crystal & symmetry & theory & result \\
\hline
Ag3SnTe3 & R-3 & r²SCAN & volume 28 Å³ per atom \\
Cu4 Ge1 Pt5 & P4/m, tetragonal & r²SCAN & shear modulus 63 GPa; Young's modulus 172 GPa \\
C2 O4 Sn1 & C2/c, monoclinic & r²SCAN+rVV10 & shear modulus 10 GPa; Young's modulus 25 GPa \\
Br2 La2 Pb1(0001) surface & P-3m1, trigonal & r²SCAN+rVV10 & ionization potential 4.3 eV \\
Nb1 Ta3 & P4/mmm, tetragonal & r²SCAN & volume 18 Å³ per atom \\
Bi2 Nb2 O12 Pb1 Sr1 Ti1 & I4mm, tetragonal & r²SCAN+rVV10 & calculated band gap 1.6 eV \\
As4 Cd1 In2 Sn1(211) surface & I-42m, tetragonal & RPBE & surface energy 0.4 J/m² \\
K4BaI6 & R-3c & HSE & calculated band gap 4.7 eV \\